DFT results

Compound & Case & Functional & Remark & Adsorption energy difference from the bare surface (positive if weaker) [eV] \\
\hline
Mo((CH3)3CN)2(N(CH3)2)2 adsorbed on Si-terminated tetragonal MoSi2(112) precovered with 4.8 Cl per nm² & 1.65 nm² cell & RPBE//rev-vdW-DF2 & the same calculation in rev-vdW-DF2 missed its lab check on clean surfaces; the surface itself rearranges; the layer rearranges into a higher form than its reference, and a lower one may exist; it binds differently on the clean surface & 2.68 \\
SiH4 adsorbed on Ru/Si-terminated CsCl-type RuSi(110) precovered with 14.4 Si per nm² & 0.97 nm² cell & RPBE//rev-vdW-DF2 & the same calculation in rev-vdW-DF2 missed its lab check on clean surfaces; an adsorbed state may be short-lived; it may split as it lands; it binds differently on the clean surface & 1.03 \\
CHOH adsorbed on Mo(110) precovered with 2.9 (CH3)3CN per nm² & 1.75 nm² cell & optB88-vdW//rev-vdW-DF2 & the same calculation in rev-vdW-DF2 missed its lab check on clean surfaces; an adsorbed state may be short-lived; the clean surface's cell may differ in width & 0.19 \\
SiH2I2 on Co/Si-terminated CoSi(100) with 20.5 preadsorbed Co atoms/nm² & supercell area of 1.17 nm² & rev-vdW-DF2 & this method missed its lab check on clean surfaces; an adsorbed state may be short-lived; it may split as it lands; an adsorbate has partly split; it binds differently on the clean surface & 1.03 \\
MoO2Br2 on N(CH3)2-covered, Si-terminated Mo3Si(110) (N(CH3)2 coverage 3.7 nm⁻²) & supercell area of 1.35 nm² & RPBE//rev-vdW-DF2 & the same calculation in rev-vdW-DF2 missed its lab check on clean surfaces; the layer rearranges into a higher form than its reference, and a lower one may exist; it may split as it lands; the search may have missed a lower arrangement of the layer & 1.92 \\
HCO/Ir(111) precovered with hfac at a density of 1.9 nm⁻² & 1.61 nm² cell, hfac: hexafluoroacetylacetonate & optB88-vdW//rev-vdW-DF2 & the same calculation in rev-vdW-DF2 missed its lab check on clean surfaces; the clean surface's cell may differ in width & 0.04 \\
Si2Cl6 adsorbed on Si-terminated C54-TiSi2(111) precovered with 1.7 C6H6 per nm² & 1.82 nm² cell & rev-vdW-DF2 & this method missed its lab check on clean surfaces; the clean surface's cell may differ in width & -0.23 \\
CH2 adsorbed on Ru(0001) precovered with 1.3 dmbd per nm² & 1.59 nm² cell, dmbd: 2,3-dimethylbutadiene & r2SCAN+rVV10//rev-vdW-DF2 & the same calculation in rev-vdW-DF2 missed its lab check on clean surfaces; the clean surface's cell may differ in width & 0.08 \\
HCOOH on acac-precovered Rh(211) (1.7 acac/nm²) & 1.78 nm² cell, acac: acetylacetonate & optB88-vdW//rev-vdW-DF2 & the same calculation in rev-vdW-DF2 missed its lab check on clean surfaces; the clean surface's cell may differ in width & 0.02 \\
SiH2I2 adsorbed on Si-terminated MnP-type RhSi(011) (axes b < a < c) precovered with 4.4 CH2CHCH2 per nm² & supercell area of 1.58 nm² & optB88-vdW//rev-vdW-DF2 & the same calculation in rev-vdW-DF2 missed its lab check on clean surfaces; an adsorbed state may be short-lived; it may split as it lands; it binds differently on the clean surface & 0.19 \\
SiH3SiHSiH3 adsorbed on Si-terminated NbSi2(10-12) precovered with 5.2 I per nm² & supercell area of 1.53 nm² & rev-vdW-DF2 & this method missed its lab check on clean surfaces; the surface itself rearranges; the layer rearranges into a higher form than its reference, and a lower one may exist; an adsorbed state may be short-lived & 1.05 \\
adsorbed AlI3 on NiAl(110) (mixed Al/Ni termination, Cl precoverage 7.5 nm⁻²) & supercell area of 0.94 nm² & r2SCAN+rVV10//rev-vdW-DF2 & the same calculation in rev-vdW-DF2 missed its lab check on clean surfaces; it may split as it lands; it binds differently on the clean surface & 0.86 \\
SiH2I2 adsorbate on CoSi2(111) (Si termination) precovered with diisopropyl-diazabutadiene at 0.7 nm⁻² & 1.49 nm² cell, iPr-dad: 1,4-diisopropyl-1,4-diazabutadiene & optB88-vdW//rev-vdW-DF2 & the same calculation in rev-vdW-DF2 missed its lab check on clean surfaces; the clean surface's cell may differ in width & -0.18 \\
AlH3(N(CH3)3) adsorbed on Al/Sc-terminated Al3Sc(111) precovered with 2.5 acac per nm² & 2.03 nm² cell, acac: acetylacetonate & rev-vdW-DF2 & this method missed its lab check on clean surfaces; it may split as it lands; an adsorbed state may be short-lived; the clean surface's cell may differ in width & 0.58 \\
Al(CH3CH(CH2)CH3)3 adsorbed on Al-terminated θ-CuAl2(001) precovered with 2.7 (Cp) per nm² & 1.83 nm² cell & RPBE//rev-vdW-DF2 & the same calculation in rev-vdW-DF2 missed its lab check on clean surfaces; an adsorbed state may be short-lived; it binds differently on the clean surface & 0.24 \\
adsorbed CoCl on CoAl(110) (mixed Al/Co termination, Cl precoverage 6.6 nm⁻²) & supercell area of 0.91 nm² & RPBE//rev-vdW-DF2 & the same calculation in rev-vdW-DF2 missed its lab check on clean surfaces; the program warned about an electronic state & 1.04 \\